Calculated properties

Ru₉Ir₅ [P3m1, No. 156] was studied in vdW-DF-C09 (remark: doubtful: it includes the strain energy of another functional's geometry), where its formation energy equals -0.01 eV per atom.
La₄H₁₁F [Cm, No. 8] was studied in r2SCAN meta-GGA, where its formation energy equals -0.99 eV per atom.
Cs₂CaICl₃ [Immm, No. 71] was studied in LAK (remark: doubtful: it includes the strain energy of another functional's geometry), where its formation energy equals -2.35 eV per atom.
Within MACE-MPA-0 (machine-learned potential), MgCdSTe [Pmc2₁, No. 26] is found to have a formation energy of -0.85 eV per atom.
Within rVV10, CuAgRhI6 [R3] is found to have a formation energy of -0.52 eV per atom.
Within HSE06 hybrid DFT, Na3Bi3ZrS8 [R-3m] is found to have a formation energy of -0.97 eV per atom.
Within GGA-PBEsol, Ba2Mn2Rh2As3P [C2] is found to have a formation energy of -0.77 eV per atom.
Zr₃Nb₂TaGe₄ [P2/m, No. 10] was studied in MS-PBEl (remark: doubtful: it includes the strain energy of another functional's geometry), where its formation energy equals -0.71 eV per atom.
Sc₁₀Sb₅As₃Se₂ [Pm, No. 6] was studied in BEEF-vdW (remark: doubtful: it includes the strain energy of another functional's geometry), where its formation energy equals -1.15 eV per atom.
Within GGA-PBEsol, La4HfTi2O12 [R-3] is found to have a formation energy of -3.52 eV per atom.
Within DFT-LDA, TaWMoSe6 [Cm] (remark: doubtful: it includes the strain energy of another functional's geometry) is found to have a formation energy of -0.71 eV per atom.
Within rev-vdW-DF2, ScZrGa₄ [Imm2, No. 44] (remark: doubtful: it includes the strain energy of another functional's geometry) is found to have a formation energy of -0.57 eV per atom.
Within vdW-DF-cx, La₄Y₂SbP₃ [Amm2, No. 38] (remark: doubtful: it includes the strain energy of another functional's geometry) is found to have a formation energy of -1.23 eV per atom.
Within HSE06 hybrid DFT, BaAgVTe₃ [P2₁/m, No. 11] (remark: doubtful: it includes the strain energy of another functional's geometry) is found to have a formation energy of -1.03 eV per atom.
MoRu₃Ge₄ [R3, No. 146] was studied in LAK (remark: doubtful: it includes the strain energy of another functional's geometry), where its formation energy equals -0.18 eV per atom.
α-TiCl₃ was studied in PET-OMat-S (machine-learned potential) (remark: doubtful: it includes the strain energy of another functional's geometry), where its formation energy equals -1.79 eV per atom. Experiment gives it a formation enthalpy of -172.5 kcal/mol, or -1.87 eV/atom (BiI3 type, 298 K).